1. substrate-free Hf0.5Zr0.5O2 film 6 cation layers thick, cut parallel to the (110) plane of the tetragonal P42/nmc crystal, indexed on a 3.6 × 3.6 × 5.2 Å cell, Hf and Zr in alternate planes, with 2 HF taken up on each face per 26 Å² cell: HSE06 on r2SCAN+rVV10 geometries (remark: not checked against measurements; it may have no barrier to the lower form; sensitive to the arrangement of H; only metastable) magnitude of the vacuum-level offset between the two faces 0.00 eV, ionisation potential shift relative to the clean slab (measured from the bulk valence band maximum, averaged over the two faces) -0.60 eV
2. a free-standing (110) film of 6 cation layers cut from tetragonal (P42/nmc) HfO2, indexed on a 3.6 × 3.6 × 5.2 Å cell, with 1 HCl taken up on each face per 26 Å² cell: r2SCAN+rVV10 (remark: not checked against measurements; the film left that phase as it relaxed, and what it became depends on the search; sensitive to the arrangement of H) magnitude of the vacuum-level offset between the two faces 0.00 eV
3. freestanding ZrO2 membrane with (100) faces and 6 cation layers, derived from the antipolar orthorhombic Pbca polymorph, indexed on a 10.1 × 5.3 × 5.1 Å cell, with 2 H2O taken up on each face per 27 Å² cell: r2SCAN on r2SCAN+rVV10 geometries (remark: not checked against measurements; sensitive to the arrangement of H) magnitude of the vacuum-level offset between the two faces 0.00 eV